{"formula": "a-InGaZnO (In:Ga:Zn = 2:1:2)", "case": "In atom (bonded to 5 O at 2.12 to 2.25 Å), pristine, quenched model 5", "xc": "LAK on r2SCAN geometries", "remark": "such values missed their lab check, which had only other elements; a learned potential made the glass", "¹¹⁵In nuclear quadrupole coupling constant (C_Q) [MHz]": -137}
{"formula": "SiHMe3 adsorbed on bare bixbyite Y2O3(111)", "case": "molecular adsorption, coverage 0.52 nm⁻²", "xc": "r2SCAN+rVV10", "remark": "not checked against measurements; at best metastable, as a reacted form is lower in r2SCAN+rVV10", "E_ad (negative values indicate attraction to the surface) [eV]": -0.91}
{"formula": "ordered Hf₀.₅Zr₀.₅O₂", "sg": "Pc, #7", "case": "silicon-on-hafnium substitution paired with an oxygen monovacancy (Si_Hf–V_O), polar orthorhombic phase, Hf and Zr in alternate (001) planes, charge -1, spin 1/2, on the O site with 2 Hf and 1 Zr at a mean 2.11 Å, about C1 symmetry, nucleus: O with 2 Zr at 2.05 to 2.13 Å and 1 Hf at 2.09 Å, 3.04 Å from the atom with the most spin", "xc": "DD-PBE0 on HSE06 geometries", "¹⁷O isotropic hyperfine coupling constant [MHz]": -9.24, "electron–nuclear dipolar coupling constant T for ¹⁷O (A∥ = A_iso + 2T) [MHz]": -1.17, "¹⁷O quadrupole coupling constant [MHz]": 1.54, "local spin population from Voronoi analysis [electrons]": 0.019}
{"formula": "thermal ALD of Ir on Ir(100) from Ir(hfac)(CO)2, then H2", "case": "doses: 10 Pa for 2 s then 100 Pa for 10 s, with 5 s purges, hfac: hexafluoroacetylacetonate", "xc": "a mean-field microkinetic model on r2SCAN+rVV10//rev-vdW-DF2 (worse than guessing on published processes)", "remark": "this model missed its lab check; the model has no sink for the precursor's carbon, so any that stays limits growth; no growth of Ir; that may be false, as this functional puts deposition too far uphill", "net number of Ir atoms deposited per unit area per cycle at 100 °C [atoms/nm²]": 0.00, "net number of Ir atoms deposited per unit area per cycle at 200 °C [atoms/nm²]": 0.036}
{"formula": "Ta", "sg": "Im-3m, #229", "case": "Li solute", "xc": "RPBE on r2SCAN geometries", "remark": "the same calculation in r2SCAN missed its lab check on differences between solutes", "equilibrium E_a for diffusion via vacancies, from the ground-state site [eV]": 3.50}
{"formula": "sulfur segregated at the Mo(110)∥N-terminated wz-AlN(000-1) coincidence interface", "case": "substituting at the most open Mo lattice site, areal density one solute per 0.84 nm², 6:5 cell matching, rotation angle 19.5°, AlN in-plane strains of 1.4% and -0.6%", "xc": "r2SCAN meta-GGA", "remark": "not checked against measurements; an idealized interface, with no sites tried inside the AlN", "segregation energy from substitutional solution in bulk molybdenum (negative when the solute is bound) [eV]": 0.07}
{"formula": "a-InGaZnO (In:Ga:Zn = 10:1:1)", "case": "metal with a share of the trapped electrons at an O vacancy holding one H (charge -1; with two electrons trapped on metals)", "xc": "HSE06 ΔSCF on r2SCAN geometries", "remark": "not checked against measurements; a learned potential made the glass; without the cell's charged background, about 0.2 eV higher per unit of positive charge; most sites may ionize in a larger cell; some sites aren't minima in HSE06; some sites include a lasting rearrangement of the glass; most sites are probably less stable than at charge +1", "ΔE_B(In 3d) relative to the In average in the defect-free film (mean of the 6 sites coordinated to 3 O) [eV]": -0.40, "average In 3d BE shift for the 4 sites with 3 O and 1 H nearest neighbors (vs. the In mean in the defect-free film) [eV]": -0.23, "ΔE_B(In 3d) relative to the In average in the defect-free film (mean of the 20 sites coordinated to 4 O) [eV]": -0.43}
{"formula": "nitrided SiO2 on the polar faces of 4H-SiC", "case": "Si atom (bonded to 3 O at 1.62 to 1.64 Å and 1 C at 1.96 Å; 1.0 Å from the defect's centre; 1.4 Å into the amorphous SiO2 from the interface at the C face (000-1) of 4H-SiC) at an O vacancy (charge 0; 0.6 Å into the amorphous SiO2 from the interface at the C face (000-1) of 4H-SiC) in a stack", "xc": "HSE06 hybrid DFT", "remark": "one small model of the interface; a lower structure may be missing", "ground-state Si partial charge from intrinsic atomic orbitals [e]": 1.66}
{"formula": "fragmentation of an isolated B(CF₃)₂ molecule into B(CF₃)⁻ and CF₃ upon electron attachment", "xc": "CCSD(T)//ωB97X-D3(BJ)", "remark": "not checked against measurements", "0 K thermochemical limit for the reaction [eV]": 2.15}
{"formula": "clean GaAs(110) surface", "case": "etch step *GaCl2 + Cl2(g) → *GaCl2-Cl + Cl (on 1 As), where Cl is shared with Ga (Cl2 splitting its Cl-Cl bond; once the site has reacted with 2 Cl2), lateral cell size: 1.35 nm²", "xc": "HSE06-D3(BJ)//r2SCAN+rVV10", "remark": "not checked against measurements; a barrierless path may exist; a higher saddle may lie on the way; a lower path may exist; the molecule first splits at other atoms; the saddle covers only a later part of the step; the saddle covers only part of the step", "activation energy of the reverse reaction [eV]": 0.11}
{"formula": "manganese grain-boundary diffusion along the CSL Σ5 (210)[001] symmetric tilt boundary in face-centred cubic rhodium", "xc": "r2SCAN meta-GGA", "remark": "this method missed its lab check", "segregation energy, E_seg, with respect to the most stable bulk site in Rh (negative for attraction) [eV]": -0.08}
{"formula": "reaction Zr(CH3)2Cp2* → Zr(CH3)Cp2* + CH3* on Al-terminated D023-ZrAl3(110)", "xc": "harmonic transition-state theory on RPBE//rev-vdW-DF2", "remark": "the barrier may be too low, as DFT didn't follow the whole path; the barrier may be far too high, as the path may not begin at the reactant's lowest pose", "log10 of the reverse rate coefficient in s⁻¹ per surface site at 300 °C, for unit coverages of the reacting species": 4.3, "log₁₀ of the surface reaction probability per collision from the gas phase at 300 °C": -11.4}
{"formula": "the aqueous reaction HCl + Hf(OH)3(OHfF2(OH)) → HfF2Cl(OH) + Hf(OH)4", "case": "undissociated molecules at 1 mol/L in pure water, no explicit solvent", "xc": "PBE0-D3(BJ)/SMD//B3LYP-D4", "remark": "checked against only a few measurements", "ΔG_rxn at 25 °C [kJ/mol]": -18.8}
{"formula": "Ni₃Si", "sg": "Pm-3m, #221", "case": "Pt solute, Δμ_i ≤ 0 and vacancy E_f ≥ 0 as the only bounds on the rich limits, no limits from other compounds", "xc": "r2SCAN meta-GGA", "remark": "not checked against measurements", "equilibrium activation energy for diffusion by the interstitial mechanism, relative to its most stable site (Ni-rich limit) [eV]": 5.04, "equilibrium activation energy for diffusion by the interstitial mechanism, relative to its most stable site (Si-rich limit) [eV]": 5.62}
{"formula": "vacant O site near the boundary between non-crystalline HfO₂ and non-crystalline SiO₂", "case": "2.9 Å into the amorphous HfO2 from interface 2, total charge +1, reaction: H in the O vacancy → the vacancy + H on a nearby anion", "xc": "HSE06 hybrid DFT", "remark": "one path at one site in one model; the products have a lower arrangement; not checked against measurements", "activation energy of the reverse reaction [eV]": 0.11, "reaction energy [eV]": 3.14}
{"formula": "clean (111) surface of copper", "case": "surface Cu atom (bonded to 9 Cu, and to 2 Co of the adsorbate; level with the adsorbate-free surface's top heavy atom) beside the adsorbed product of the step CCTBA → CO* + C11H10Co2O5* (CCTBA dissociates at its Co-C bond), adsorbed at a surface density of 1.14 × 10¹⁴ per cm²", "xc": "r2SCAN+rVV10", "remark": "the product may have lower forms", "shortest Cu–Cu bond length [Å]": 2.46, "maximum bond distance r_max(Cu–Cu) [Å]": 2.55, "shortest Cu–Co bond length to the adsorbate [Å]": 2.48, "distance from Cu to its farthest bonded Co neighbour in the adsorbate [Å]": 2.73}
{"formula": "glassy GeSe₂", "case": "reaction Se-Se + HBr → Se-Br + H-Se of one molecule with one Se-Se bond, at one 2.34 Å bond picked for a low transition state and for a low product, with the attacked Se bonded to 1 Se and 1 Ge, and the leaving Se to 1 Se and 1 Ge at an angle of 101° to the bond", "xc": "rev-vdW-DF2 on r2SCAN+rVV10 geometries", "remark": "the same calculation in r2SCAN+rVV10 missed its lab check on reaction energies; a learned potential made the glass; counted from a lower form of the glass", "reaction energy relative to the gas-phase molecule and the pristine glass (negative = exothermic) [eV]": -0.18}
{"formula": "molybdenum (110) (clean starting surface, added chlorine coverage 3.6 nm⁻²)", "case": "recoil ejection of MoCl from the surface, MoCl kicked as a unit along the outward surface normal, shared ligands included, bound by 10 Mo-Mo and 2 Cl-Mo bonds, Mo 1.92 Å below the topmost atom, 0.84 nm² supercell, T = 0 K, one 9.604 eV recoil trajectory", "xc": "r2SCAN molecular dynamics", "potential energy gain after 146.63 fs [eV]": 7.64, "potential energy gain after 186.82 fs [eV]": 7.84, "potential energy gain after 235.14 fs [eV]": 8.23}
{"formula": "O₃ on β-Si₃N₄(0001) terminated by 6.0 Si-H plus 6.0 NH per nm²", "case": "molecular adsorption, coverage 0.67 nm⁻²", "xc": "r2SCAN+rVV10", "remark": "the gap nearly closes, so it's sensitive to the cell and method; at best metastable, as a reacted form is lower in r2SCAN+rVV10", "surface deformation energy [eV]": 0.03, "molecular deformation energy on adsorption [eV]": 0.06, "interaction energy between the distorted adsorbate and distorted surface [eV]": -0.60, "nonlocal correlation contribution to the adsorption energy (dispersion) [eV]": -0.14, "ZPE change on adsorption [eV]": 0.01, "highest harmonic wavenumber of the adsorbate [cm⁻¹]": 1127}
{"formula": "transition state for the gas-phase protolysis reaction SiH(CH₃)(OH)₂ + H₂O → SiH(OH)₃ + CH₄", "case": "on the singlet surface", "xc": "ωB97X-D3(BJ)", "breaking Si–C bond length [Å]": 2.14, "breaking-bond Si-C MBO": 0.66, "breaking H–O bond length [Å]": 1.24, "breaking-bond H-O MBO": 0.42, "bond-forming Si···O distance [Å]": 1.89, "Si–O Mayer bond order (forming bond)": 0.71}
{"formula": "N(CH3)2 adsorbed on Al-terminated Al3Ta(110) precovered with 8.6 O per nm²", "case": "1.4 nm² cell", "xc": "rev-vdW-DF2", "remark": "the surface itself rearranges; the layer rearranges into a lower form than its reference; the search may have missed a lower arrangement of the layer", "adsorbate net charge from Bader charge analysis [e]": -0.83, "ΔWF on adsorption [eV]": -0.38, "highest harmonic vibrational frequency of the adsorbate [cm⁻¹]": 3059}
{"formula": "stibnite S₃Sb₂", "case": "ruthenium interstitial defect (Ruᵢ), at the chemical-potential limit giving the lowest formation energy, Δμ(Ru) = -1.16 eV (elemental reference)", "xc": "r2SCAN+rVV10 with HSE06 band edges", "remark": "a lower state may be missing; not checked against measurements", "formation energy in the +5 charge state with the Fermi level at the valence band maximum [eV]": -0.70, "formation energy in the +4 charge state with the Fermi level at the valence band maximum [eV]": -0.66, "formation energy in the +3 charge state with the Fermi level at the valence band maximum [eV]": -0.47, "formation energy in the +2 charge state with the Fermi level at the valence band maximum [eV]": 0.05, "formation energy in the +1 charge state with the Fermi level at the valence band maximum [eV]": 1.63, "formation energy in the 0 charge state with the Fermi level at the valence band maximum [eV]": 2.60}
{"formula": "gaseous P(NEtMe)2(OH)", "case": "name: bis(ethylmethylamino)(hydroxy)phosphine", "xc": "B2GP-PLYP-D3(BJ)//ωB97X-D3(BJ)", "remark": "not checked against measurements", "VIE [eV]": 7.79, "first adiabatic ionization energy [eV]": 7.02}
{"formula": "rutile SnO2", "sg": "P42/mnm", "case": "Mn on Sn's site, net spin 3 μB at charge 0 and 4 μB at charge -1", "xc": "HISS", "remark": "such values missed their lab check", "E_em^vert (e⁻ capture, initial q = 0) [eV]": 0.25, "optical ionization energy (vertical) for electron detrapping from charge -1 [eV]": 2.71, "vertical emission energy for recombination of a valence band hole with the defect in charge state -1 [eV]": 1.34, "vertical optical ionization energy, hole to the valence band, initial charge state 0 [eV]": 3.80}
{"formula": "lone Bi adatom on stepped Pd(111) at the B step (triangular microfacet)", "xc": "transition-state theory on RPBE with PBEsol's prefactor", "remark": "the same calculation in r2SCAN+rVV10 missed its lab check on barriers; the slab's magnetism may be an artefact", "jump rate per path over the step edge to the lower terrace at 25 °C [s⁻¹]": 0.12, "jump rate per path over the step edge to the lower terrace at 100 °C [s⁻¹]": 50, "jump rate per path over the step edge to the lower terrace at 250 °C [s⁻¹]": 50000, "jump rate per path over the step edge to the lower terrace at 400 °C [s⁻¹]": 2.3e+06}
{"formula": "glassy AlN", "case": "reaction Al-N + CH3OH → Al-OCH3 + H-N of one molecule with one Al-N bond, at one 1.83 Å Al–N bond chosen for a low-energy product, with the attacked Al bonded to 4 N and the leaving N bonded to 3 Al at 116° and 136° to the bond, in the product", "xc": "r2SCAN+rVV10", "remark": "a learned potential made the glass; other bonds change too; the molecule falls apart with no barrier", "internuclear distance r between the attacked aluminum and the leaving nitrogen [Å]": 2.90, "distance between the attacked Al and the O of the molecule [Å]": 1.91, "O–H distance (O from the molecule, H the transferred atom) [Å]": 2.13, "r(leaving N···transferred H) [Å]": 1.02}
{"formula": "the third intermediate in the aqueous cleavage of the Si-O bond of SiF3-OSi(OH)3 (a cluster model of SiO2) by acid hydrolysis with H3O⁺", "case": "2 further explicit waters, etchant at 1 mol/L, associative path; at this point: adduct", "xc": "ωB97M-V/SMD//B3LYP-D4", "WBI(Si–O_leaving)": 0.44, "IAO-derived charge of the silicon center [e]": 1.99, "IAO partial charge of the leaving oxygen atom [e]": -0.88}
{"formula": "the reaction MoCl4(g) + 4 SiH2I2(g) → MoSi2(s) + 2 SiCl2(g) + 8 HI(g)", "xc": "ωB97M-V with measured sublimation enthalpies and rev-vdW-DF2's formation energy of the solid", "remark": "this method missed its lab check", "reaction enthalpy at 298 K [eV]": 2.48}
{"formula": "a free-standing (-111) film of 6 cation layers cut from monoclinic (P21/c) Hf0.5Zr0.5O2", "case": "Hf and Zr in alternate planes, bare, doped with 2 In for Hf and 1 O vacancy per 44 Å² cell, dopants in the outermost cation layer", "xc": "r2SCAN on r2SCAN+rVV10 geometries", "remark": "not checked against measurements", "solution energy per indium atom from bixbyite In₂O₃, releasing monoclinic HfO₂ [eV per In]": 0.115, "doping-induced change in the vacuum level difference (dopant-side surface minus opposite surface) [eV]": -0.57}
{"formula": "C", "sg": "Fd-3m, #227", "case": "substitutional chlorine dopant (Cl_C), net spin moment: 2 μB for charge -1, 1 μB for charge -2", "xc": "DD-r2SCAN", "remark": "such values missed their lab check", "PL band width W(0 K) for hole capture by the -2 state [eV]": 0.26}
{"formula": "corundum-type Ga₂O₃", "case": "magnesium-on-gallium substitution (Mg_Ga), defect charge of +1", "xc": "HSE06 hybrid DFT", "on-site force constant of Mg along the softest direction [eV/Å²]": 9.6, "on-site IFC of Mg (intermediate axis) [eV/Å²]": 13.0, "largest eigenvalue of the on-site force-constant matrix of Mg [eV/Å²]": 23.2}
{"formula": "Ru2Al3", "sg": "I4/mmm", "case": "Si on Al's site, the lowest of the inequivalent sites, rich limits set by the pure elements or spontaneous vacancies, ignoring other compounds", "xc": "PBEsol on r2SCAN geometries", "remark": "not checked against measurements", "solution energy of Si under Ru-rich conditions, relative to bulk Si [eV]": -1.55, "solution energy of Si under Al-rich conditions, relative to bulk Si [eV]": -0.44}